DFT results

Formula  Space group  System  Method  Remark  Arrhenius activation energy at 300 °C of the net-transport (not tracer) diffusivity of Lu (along b) [eV]  Log10 of the net-transport (not tracer) diffusivity of Lu in cm²/s at 100 °C (along b)  Log10 of the net-transport (not tracer) diffusivity of Lu in cm²/s at 300 °C (along b)  Log10 of the net-transport (not tracer) diffusivity of Lu in cm²/s at 400 °C (along b)
orthorhombic LuSi  #63  0.2 at.% excess Si  PBEsol + transition-state theory with r²SCAN vibrations  the same calculation in r2SCAN missed its lab check on diffusion in compounds; a lower path may exist  2.75  -42.2  -29.3  -25.7